First-principles data

Ga4Al2O9 (space group P-3c1)
functional: r2SCAN
Wulff shape elongation: 1
particle flatness (Wulff model): 1.31
⟨γ⟩_Wulff: 1.55 J m⁻²
energy of formation for a particle 5 nanometres in size: -2.349 eV atom⁻¹

BeGeP2 (space group I-42d)
functional: r²SCAN+rVV10
Wulff shape elongation: 1.03
particle flatness (Wulff model): 1
area fraction of the dominant facet family in the Wulff shape: 29 %
⟨γ⟩_Wulff: 1.34 J m⁻²
energy of formation for a particle 5 nanometres in size: -0.161 eV atom⁻¹
sphericity (Wulff construction): 0.96

Tb5Se4 (space group R-3m)
functional: r²SCAN+rVV10
Wulff shape elongation: 1.11
particle flatness (Wulff model): 1
⟨γ⟩_Wulff: 0.75 J m⁻²
energy of formation for a particle 5 nanometres in size: -1.651 eV atom⁻¹
sphericity (Wulff construction): 0.83

Y2IrO6 (space group P21/c)
functional: r2SCAN
Wulff shape elongation: 1.04
particle flatness (Wulff model): 1.12
area fraction of the dominant facet family in the Wulff shape: 44 %
⟨γ⟩_Wulff: 0.83 J m⁻²
energy of formation for a particle 5 nanometres in size: -2.375 eV atom⁻¹

K2InBi2 (space group C2/m)
functional: r²SCAN+rVV10
Wulff shape elongation: 1.11
particle flatness (Wulff model): 1.785
area fraction of the dominant facet family in the Wulff shape: 43 %
⟨γ⟩_Wulff: 0.30 J m⁻²
energy of formation for a particle 5 nanometres in size: -0.328 eV atom⁻¹
sphericity (Wulff construction): 0.86

NaNi3H6 (space group C2/m)
functional: r2SCAN
Wulff shape elongation: 1.01
particle flatness (Wulff model): 1.34
area fraction of the dominant facet family in the Wulff shape: 30 %
⟨γ⟩_Wulff: 0.60 J m⁻²
energy of formation for a particle 5 nanometres in size: -0.080 eV atom⁻¹
sphericity (Wulff construction): 0.91

Sc3Al2B2 (space group Cmmm)
functional: r2SCAN
Wulff shape elongation: 1.02
particle flatness (Wulff model): 1.179
area fraction of the dominant facet family in the Wulff shape: 25 %
⟨γ⟩_Wulff: 1.80 J m⁻²
energy of formation for a particle 5 nanometres in size: -0.419 eV atom⁻¹
sphericity (Wulff construction): 0.94

TiRuO4 (space group Cmmm)
functional: r2SCAN
Wulff shape elongation: 1.39
particle flatness (Wulff model): 1.268
area fraction of the dominant facet family in the Wulff shape: 34 %
⟨γ⟩_Wulff: 1.21 J m⁻²
energy of formation for a particle 5 nanometres in size: -2.088 eV atom⁻¹

BiInO4 (space group Cmmm)
functional: r²SCAN+rVV10
Wulff shape elongation: 1.29
particle flatness (Wulff model): 1.2
area fraction of the dominant facet family in the Wulff shape: 51 %
⟨γ⟩_Wulff: 1.07 J m⁻²
energy of formation for a particle 5 nanometres in size: -1.246 eV atom⁻¹
sphericity (Wulff construction): 0.88

Sr2CeMnO6 (space group P21/c)
functional: r2SCAN
Wulff shape elongation: 1.01
particle flatness (Wulff model): 1.01
area fraction of the dominant facet family in the Wulff shape: 23 %
⟨γ⟩_Wulff: 1.07 J m⁻²
energy of formation for a particle 5 nanometres in size: -2.893 eV atom⁻¹
sphericity (Wulff construction): 0.94

Sc5In2O2 (space group Imma)
functional: r2SCAN
remark: with most of the surface rearranged
Wulff shape elongation: 1.04
particle flatness (Wulff model): 1.017
area fraction of the dominant facet family in the Wulff shape: 46 %
⟨γ⟩_Wulff: 1.06 J m⁻²
energy of formation for a particle 5 nanometres in size: -1.526 eV atom⁻¹
sphericity (Wulff construction): 0.94

In4As3S (space group I-42m)
functional: r²SCAN+rVV10
Wulff shape elongation: 1.15
particle flatness (Wulff model): 1
area fraction of the dominant facet family in the Wulff shape: 35 %
⟨γ⟩_Wulff: 0.45 J m⁻²
energy of formation for a particle 5 nanometres in size: -0.234 eV atom⁻¹
sphericity (Wulff construction): 0.95